DFT results

Nb₅Ta₄ (P3̄m1)
functional: GGA-PBEsol
bulk modulus: 195 GPa

Ba3Sr3As2PBr3 (Cm)
functional: GGA-PBEsol
bulk modulus: 30 GPa

Pt₆Mg₂B (Fm3̄m)
functional: HSE
bulk modulus: 203 GPa

AgAuYCa (F4̄3m)
functional: MACE-MPA-0 (machine-learned potential)
bulk modulus: 54 GPa

HfZn₂O₄ (C2/m)
functional: GGA-PBEsol
bulk modulus: 114 GPa

Hf₂S₄BrCl₃ (P1)
functional: rVV10
bulk modulus: 27 GPa

Ga₂ScZr₆O₃ (C2/m)
functional: MACE-MPA-0 (machine-learned potential)
bulk modulus: 132 GPa

ordered InP₀.₅Sb₀.₅ (R3m)
functional: LDA
bulk modulus: 55 GPa

Al₂Ga₂AsSb₃ (Cm)
functional: PET-OMat-S (machine-learned potential)
bulk modulus: 50 GPa

Ir₂CaSiGe (I4mm)
functional: GGA-PBEsol
bulk modulus: 144 GPa

Zn₂K₃RbSe₄ (Cm)
functional: GGA-PBEsol
bulk modulus: 23 GPa

Hf3CO2 (I4/mmm)
functional: GGA-PBEsol
remark: doubtful: two programs disagree under PBEsol
bulk modulus: 185 GPa

RhCa₂ (I4/mcm)
functional: PET-OMat-S (machine-learned potential)
bulk modulus: 43 GPa

MgLu2Al7 (P-4m2)
functional: GGA-PBEsol
bulk modulus: 72 GPa

PdNiFe₂ (Cmmm)
functional: PET-OMat-S (machine-learned potential)
bulk modulus: 160 GPa

Mg₂SiGeO₆ (R3)
functional: rigid-ion Morse (force field)
bulk modulus: 194 GPa

NiPd₂ (I4/mmm)
functional: GGA-PBEsol
bulk modulus: 207 GPa

CuRu₃ (Pmmm)
functional: GGA-PBEsol
bulk modulus: 296 GPa

Ga₂NiV (P4/mmm)
functional: GGA-PBEsol
bulk modulus: 171 GPa

ZrHfAg (P4/nmm)
functional: GGA-PBEsol
bulk modulus: 109 GPa

Al₅N₂P₃ (R3m)
functional: PET-MAD-S 1.6+D3(BJ) (machine-learned potential)
bulk modulus: 111 GPa

Hf3Bi2 (R-3m)
functional: PET-OMat-S (machine-learned potential)
bulk modulus: 78 GPa

Pb₂HgI₄ (C2/m)
functional: GGA-PBEsol
bulk modulus: 6 GPa

Pb₄NiIr (P4/mmm)
functional: PET-OMat-S (machine-learned potential)
bulk modulus: 65 GPa